Calculated properties

DFT (LDA) gives a two-dimensional structure of thallium fluoride-I (4 layers) (remark: doubtful) a reciprocal of the direction-averaged inverse hole effective mass of 1.120 m_0.
DFT-PBE predicts that YSc4AlN6 in Cm (remark: doubtful: the gap is so narrow that the bands may be inverted) has a reciprocal of the direction-averaged inverse hole effective mass of 0.456 m_0.
DFT (r2SCAN) predicts that InGa2Al2Sb5 in Cm has a reciprocal of the direction-averaged inverse hole effective mass of 0.099 m_0.
revPBE gives a two-dimensional structure of 2H-tungsten ditelluride (4 layers) a reciprocal of the direction-averaged inverse hole effective mass of 0.413 m_0.
rSCAN gives Cs3OI in P6_3/mmc (remark: doubtful) a reciprocal of the direction-averaged inverse hole effective mass of 3.536 m_0.
r2SCAN+D3(BJ)-ATM+SOC predicts that YInSc8Ga2N12 in C2/m has a reciprocal of the direction-averaged inverse hole effective mass of 0.408 m_0.
BLYP gives Sr2HfZrS4O2 in C2/m (remark: doubtful) a reciprocal of the direction-averaged inverse hole effective mass of 0.820 m_0.
DFT-PBE gives ScIn2Ga3N6 in Cm a reciprocal of the direction-averaged inverse hole effective mass of 0.460 m_0, a Voigt–Reuss–Hill shear modulus of 65.10 GPa, an aggregate Young's modulus Y (VRH) of 169.9 GPa, an isotropic Poisson ratio (VRH) of 0.305, an aggregate compressional wave velocity VP of 6.336 km s⁻¹ and a speed of sound (shear waves, polycrystal) of 3.357 km s⁻¹.